Computed values

At the r2SCAN+SOC level, IrIn3 (Cmcm) shows a DOS within ~0.4 eV of E_F of 0.367 states/eV per atom.
At the HSE06 level, Ca2AgTeO6 (P1) shows a DOS within ~0.4 eV of E_F of 0.221 states/eV per atom.
At the optB86b-vdW level, As substituting for Ta in TaPd (P4/nmm) (1 in 16) shows a DOS within ~0.4 eV of E_F of 0.545 states/eV per atom.
According to optB86b-vdW, a neutral vanadium vacancy (Vac_{V}) (site 2 of 2) in Ta3NbV2C6 (P4mm) (calculated in a cell of 48 atoms) has a DOS within ~0.4 eV of E_F of 0.384 states/eV per atom.
At the LDA level, neutral C on the Si site (C_{Si}) (site 2 of 2) in MoSi7C8 (I-4m2) (calculated in a cell of 32 atoms) shows a DOS within ~0.4 eV of E_F of 0.269 states/eV per atom, a total magnetization of the cell of 0.001 Bohr magnetons and a maximum local spin moment of 0.006 Bohr magnetons.
According to TM, Pt3TeSe3S2 (Cm) has a DOS within ~0.4 eV of E_F of 0.221 states/eV per atom.
According to r2SCAN+SOC, Hf2Nb2VC5 (R3m) has a DOS within ~0.4 eV of E_F of 0.327 states/eV per atom.
At the vdW-DF-cx level, Ti3Mn5In (Imm2) shows a DOS within ~0.4 eV of E_F of 0.935 states/eV per atom.
According to r²SCAN, BaSr3Si6 (Amm2) has a DOS within ~0.4 eV of E_F of 0.430 states/eV per atom.
At the vdW-DF3-opt2 level, a Ru atom occupying a Ta lattice site (Ru_{Ta}) (6-fold site) in Ta4AlC3 (P63/mmc) (Ru doping level: 12.5%) shows a DOS within ~0.4 eV of E_F of 0.374 states/eV per atom.
At the LDA level, Ca3Ni8In (R3m) shows a DOS within ~0.4 eV of E_F of 0.892 states/eV per atom.
At the r²SCAN level, an Ag atom occupying a Co lattice site (Ag_{Co}) in dicobalt boride (I4/mcm) (site fraction 1/16) shows a DOS within ~0.4 eV of E_F of 0.679 states/eV per atom, a spin polarization ratio near the Fermi energy of -62.72 %, a total magnetization of the cell of 19.76 Bohr magnetons and a maximum local spin moment of 1.536 Bohr magnetons.
At the r²SCAN level, a Ti atom occupying a Zr lattice site (Ti_{Zr}) in CaZrCu2 (P4/mmm) (site fraction 1/8) shows a DOS within ~0.4 eV of E_F of 0.701 states/eV per atom, a spin polarization ratio near the Fermi energy of 8.85 %, a total magnetization of the cell of 3.296 Bohr magnetons and a maximum local spin moment of 0.596 Bohr magnetons.
According to PBEsol, corundum-type dititanium trioxide has a DOS within ~0.4 eV of E_F of 0.587 states/eV per atom.
According to PBEsol, Sr3CaPd2Ni2As8 (Cm) has a DOS within ~0.4 eV of E_F of 0.374 states/eV per atom and a formation energy referenced to the Amm2 phases of Sr2PdNiAs4 and Ca2PdNiAs4 of 5.286 meV per atom.
At the MS-B86bl level, a neutral Ca vacancy (V_{Ca}) in CaAg2Zn2 (I4/mmm) (calculated in a cell of 25 atoms) shows a DOS within ~0.4 eV of E_F of 0.413 states/eV per atom.
At the MS-B86bl level, TiPdZn2 (F-43m) shows a DOS within ~0.4 eV of E_F of 0.466 states/eV per atom.
At the r2SCAN+rVV10 level, TiNb5Mo4Co2 (I4mm) shows a DOS within ~0.4 eV of E_F of 0.822 states/eV per atom and a formation energy referenced to the P4/mmm phases of Ti3Mo2Co and Nb3Mo2Co of -13.92 meV per atom.
At the BEEF-vdW level, Ta2MoGa (P4/mmm) shows a DOS within ~0.4 eV of E_F of 0.598 states/eV per atom.
At the LDA level, TaZn3 (P63/mmc) shows a DOS within ~0.4 eV of E_F of 0.376 states/eV per atom.
At the r²SCAN level, BaSrMg2Ag2 (Fmm2) shows a DOS within ~0.4 eV of E_F of 0.618 states/eV per atom and a formation energy referenced to the I4/mmm phases of BaMgAg and SrMgAg of 1.015 meV per atom.
At the GAM level, orthorhombic platinum monosilicide (Pnma) shows a DOS within ~0.4 eV of E_F of 0.241 states/eV per atom.
At the HSE06 level, Y6Ag6Al15Ge (P1) shows a DOS within ~0.4 eV of E_F of 0.321 states/eV per atom.
According to r2SCAN+D3(BJ), W2N3 (P63/mmc) has a DOS within ~0.4 eV of E_F of 0.351 states/eV per atom.
At the r²SCAN level, Zr6PtSb2 (P31m) shows a DOS within ~0.4 eV of E_F of 0.660 states/eV per atom.
According to LDA, Ti6W3CoNi2 (Cmmm) has a DOS within ~0.4 eV of E_F of 0.931 states/eV per atom.
According to HSE06, a Re atom occupying a W lattice site (Re_{W}) (next to 4 Mo and 4 W) in NbW2Mo (F-43m) (site fraction 1/16) has a DOS within ~0.4 eV of E_F of 0.366 states/eV per atom.
According to r²SCAN, a Cd atom occupying an Al lattice site (Cd_{Al}) in Mg3Pt3Al2 (P63/mcm) (site fraction 1/8) has a DOS within ~0.4 eV of E_F of 0.357 states/eV per atom.
According to vdW-DF-cx, a Ga atom occupying a Ge lattice site (Ga_{Ge}) in Sc4Ir7Ge6 (Im-3m) (site fraction 1/12) has a DOS within ~0.4 eV of E_F of 0.418 states/eV per atom.
At the r2SCAN+SOC level, a neutral Te vacancy (V_{Te}) (7-fold site) in Sc7Ge2Te2 (Imm2) (calculated in a cell of 33 atoms) shows a DOS within ~0.4 eV of E_F of 0.920 states/eV per atom.
According to HSEsol, an O atom occupying a B lattice site (O_{B}) in tetragonal iron hemiboride (I4/mcm) (O doping level: 12.5%) (remark: doubtful: the cell isn't fully relaxed) has a DOS within ~0.4 eV of E_F of 0.294 states/eV per atom, a spin polarization ratio near the Fermi energy of -32.17 %, a total magnetization of the cell of 44.44 Bohr magnetons and a maximum local spin moment of 3.089 Bohr magnetons.
At the r²SCAN level, TaTi2C2Si (P-3m1) shows a DOS within ~0.4 eV of E_F of 0.263 states/eV per atom.